Calculated properties

## alpha-aluminium oxide in R3̄c, Si_Al–Si_Al center, charge +1, spin 1/2, about C1 symmetry, nucleus: O with 3 Al at 1.80 to 1.91 Å, 2.3 Å from the atom with the most spin
r2SCAN on HSE06 geometries results
remark: this charge is never the stable one
CQ(¹⁷O): 2.08 MHz
site spin magnetisation (Voronoi-cell integration): 0.082 electrons

## hafnium orthosilicate (HfSiO₄) in I4₁/amd, point defect La_Hf, charge +1, spin 1, about C1 symmetry, nucleus: O with 1 Si at 1.66 Å and 2 Hf at 2.19 to 2.29 Å, 2.25 Å from the atom with the most spin
DD-PBE0 on HSE06 geometries results
remark: the defect's images may have set the spin's place; the sign means little, as η is near 1
CQ(¹⁷O): 4.20 MHz

## o-hafnium dioxide in Pca2₁, point defect W_Hf, charge +1, spin 1/2, about C1 symmetry, nucleus: O with 1 W at 1.93 Å and 2 Hf at 2.21 to 2.22 Å, 1.93 Å from the atom with the most spin
r2SCAN on HSE06 geometries results
remark: the electron may be partly the host's own
CQ(¹⁷O): 3.97 MHz
site spin magnetisation (Voronoi-cell integration): 0.063 electrons